the H$_{3}$CO–Si(O)(O)–O–Si–CCH dimer on a surface strained by +1% was studied in GGA-PBE, where its strain and steric energy equals 0.56 eV per dimer. H$_{i}$ in La$_{2}$TbAl$_{6}$ [P6/mmm, #191] was studied in BEEF-vdW (remark: 4f moments left out), where its binding energy of a single interstitial H atom equals 0.29 eV, its relaxation volume of one H interstitial equals -0.5 Å³ and its H-induced change in net cell magnetic moment (one atom added) equals 0.00 μ_B.